crystal & symmetry & case & theory & remark & result \\
\hline
Eu5Pd2 & C2/c & - & PET-OMat-S (machine-learned potential) & - & enthalpy of formation -0.50 eV/atom \\
HRhS2 & Pmn2_1 & atomically thin sheet, 1 layer & MACE-MPA-0+D3(BJ) (machine-learned potential) & - & cleavage energy 0.53 J m⁻² \\
ScInAl2N4 & P3m1 & neutral interstitial lithium atom (Li_{i}), 32-atom cell & HSEsol & doubtful & net magnetic moment of the simulation cell (spin only) 0.500 Bohr magnetons; highest spin moment of any atom 0.044 Bohr magnetons \\
gadolinium fluorosulfide & P4/nmm & - & r²SCAN & - & highest spin moment of any atom 6.968 Bohr magnetons \\